| crystal | space group | system | method | ionization potential [eV] |
|---|---|---|---|---|
| GeRhTe3 | R-3 | nanosheet, 2-layer | DFT (LDA) | 5.09 |
| TiZnBaSe4 | - | thin (100)-oriented layer, thickness ≈ 12 Å, indices referred to the ordered cell | WC | 5.80 |